Simulation summary

Task: estimate the optB88-vdW result for SrCu2O3 (space group Pmmn) (-1% strain applied along the [001] axis).
Answer: electronic density of states near the Fermi level (within about 0.4 eV) 0.297 states/eV per atom

Task: estimate the DFT-r2SCAN result for CaCdCu4O6 (space group Pmm2).
Answer: electronic density of states near the Fermi level (within about 0.4 eV) 0.283 states/eV per atom, G_VRH 30.51 GPa, VRH Young's modulus 81.21 GPa, VRH Poisson's ratio 0.331, polycrystalline longitudinal sound velocity 4.556 km s⁻¹ and S-wave velocity of the polycrystalline material 2.290 km s⁻¹